Q: What does r²SCAN + T-matrix and Boltzmann transport give for arsenic on a lattice site in diamond-cubic germanium (q = +1, defect density 1×10²⁰ cm⁻³, RTA at 300 K, without phonon-carrier scattering) (remark: this method missed its lab check on dopants that give free carriers)?
A: The phonon frequency at 50% cumulative lattice thermal conductivity is 1.6 THz and the phonon MFP at 50% thermal conductivity accumulation is 350 nm.